Simulation summary

When a neutral Pb vacancy (site 3 of 4) in Pb7S5Se2 in R-3m (42-atom cell, from the pure elements) is calculated with rSCAN (remark: doubtful: it includes the strain energy of another functional's geometry), the E_form is 2.52 eV.
We ran r2SCAN meta-GGA on the (11-20) surface of KZnP in P-6m2 (8.1 Å film) and found that its IP is 3.62 eV.
We ran HSE12 on a sheet of InNbO3 in R-3 (2 layers) and found that its IP is 4.54 eV.
When the (11-20) NbWSi2C4 surface in No. 156 (4.7 Å film) is calculated with r2SCAN+SOC, the calculated bandgap energy is 0.00 eV.